With DFT (r2SCAN), we obtain for ZrNi9Al2 in #123 an unscreened plasma frequency of 2.74 eV, an rms band velocity at the Fermi level of 2.33 ×10⁵ m/s, an interconnect figure of merit ρλ of 19.3 ×10⁻¹⁶ Ω m², a minimum plasma frequency of 2.27 eV, a maximum Drude plasma frequency of 2.95 eV and a figure of merit ρλ along the optimal transport axis of 16.1 ×10⁻¹⁶ Ω m².
Calculations on Ca2SbAs2 in P4/mbm with r2SCAN+rVV10 (remark: metallic, and in good metals electrons carry most of the heat) yield a B/G of 2.48, a vl of 4.26 km/s, a shear-wave speed cs of 2.18 km/s, an average sound speed v_avg of 2.44 km/s, a characteristic Debye temperature Θ of 250 K and an amorphous limit of the lattice thermal conductivity of 0.57 W/m·K.
Calculations on Y2AgSn3 in #69 with DFT (r2SCAN) yield a number of electrons in occupied 4d states per Y atom of 2.2, a mean energy of the filled yttrium 4d states measured from the Fermi level of -2.35 eV, a number of electrons in occupied 4d states per Ag atom of 9.8, a mean energy of the filled silver 4d states measured from the Fermi level of -5.46 eV, a number of electrons in occupied 5s states per Sn atom of 1.4 and a mean energy of the filled tin 5s states measured from the Fermi level of -7.89 eV.
With r2SCAN+U+rVV10, we obtain for Fe2InI8 in Cm an average Bader volume of Fe of 14.9 Å3, an average Bader volume of In of 18.1 Å3 and an average Bader volume of I of 47.4 Å3.
Calculations on CuPdP2O7 in #5 with r2SCAN+U yield a largest sphere-integrated spin magnetisation of 0.77 μB.
Calculations on SrZnAs2 in #62 with DFT (r2SCAN) yield an orbital-resolved DOS at EF for Sr 4d (eV⁻¹ per Sr atom) of 0.088, an orbital-resolved DOS at EF for Zn 3d (eV⁻¹ per Zn atom) of 0.001, an orbital-resolved DOS at EF for As 4s (eV⁻¹ per As atom) of 0.003 and an orbital-resolved DOS at EF for As 4p (eV⁻¹ per As atom) of 0.067.
With DFT (r2SCAN), we obtain for Sr4Au3Al in Pmm2 a reflectance dip wavelength of 420 nm and a reflectance R(λ_dip) of 35 %.
Calculations on Pd6PtZn in #225 with DFT (r2SCAN) yield an optical reflectivity R at 450 nm of 60 %, an optical reflectivity R at 550 nm of 68 %, an optical reflectivity R at 633 nm of 74 % and an optical reflectivity R at 650 nm of 75 %.
Calculations on TaRhGa in #187 with DFT (r2SCAN) yield a real part of the dielectric constant at a wavelength of 633 nm of 11 and an ε″(633 nm) of 19.
With DFT (r2SCAN), we obtain for CaCu9Cd2 in P4/mbm an unscreened plasma frequency of 5.64 eV, an rms band velocity at the Fermi level of 6.91 ×10⁵ m/s, an interconnect figure of merit ρλ of 11.4 ×10⁻¹⁶ Ω m², a minimum plasma frequency of 5.03 eV, a maximum Drude plasma frequency of 5.91 eV and a figure of merit ρλ along the optimal transport axis of 10.6 ×10⁻¹⁶ Ω m².
With DFT (r2SCAN), we obtain for SrLaMgIn in #99 an orbital-resolved DOS at EF for Sr 4d (eV⁻¹ per Sr atom) of 0.55, an orbital-resolved DOS at EF for La 5d (eV⁻¹ per La atom) of 1.01, an orbital-resolved DOS at EF for La 4f (eV⁻¹ per La atom) of 0.092, an orbital-resolved DOS at EF for In 5s (eV⁻¹ per In atom) of 0.042 and an orbital-resolved DOS at EF for In 5p (eV⁻¹ per In atom) of 0.48.
Calculations on CaAg2CrF8 in P2/m with r2SCAN+U yield a linear pressure coefficient of Eg of -16.1 meV/GPa, a calculated band-gap deformation potential dE_g/d ln V of 0.30 eV, a calculated direct-gap volume deformation potential aV of 0.59 eV, a d ln μ/d ln V of the magnetic moment μ of 0.05 and a bulk modulus B of 18.4 GPa.